DFT results

compound, space group, method, result
hexagonal Hf3IrPd2Al3, P-62m, r²SCAN, states at Fermi level with spin-orbit coupling 0.55 per eV per atom
Zr3Ni2IrZn3, P-62m, r²SCAN, states at Fermi level with spin-orbit coupling 0.63 per eV per atom; cohesive energy with spin-orbit coupling 4.57 eV/atom
Y4AuPSe2, P2/m, r²SCAN, states at Fermi level with spin-orbit coupling 0.49 per eV per atom
tetragonal Ba2PdPt4Ge3, P-4m2, r²SCAN, states at Fermi level with spin-orbit coupling 0.51 per eV per atom